DFT results

We ran DFT (r2SCAN) on PdHgIn4 (P4/mmm) and found that its unit-cell parameter a is 4.615 angstrom, its unit cell dimension c is 6.848 angstrom, its D_calc is 8.724 g/cm3 and its mean distance to the closest neighbouring atom is 2.817 angstrom.